Calculations on the C–Al complex (C_{Si}–Al_{Si}) in 4H-carborundum (4H polytype, charge 0, spin 1/2, on the quasi-cubic site of Si and the quasi-cubic site of Si, about C1 symmetry, nucleus: C with 1 C at 1.59 Å, 2 Si at 1.94 Å and 1 Al at 2.16 Å, with the most spin) with r2SCAN on HSE06 geometries (remark: in a test radical the isotropic part was over 25% off the all-electron value) yield a ¹³C isotropic hyperfine parameter a_iso of 53.7 MHz and an anisotropic ¹³C HFC A_aniso (A∥ = A_iso + 2A_aniso) of 31.9 MHz.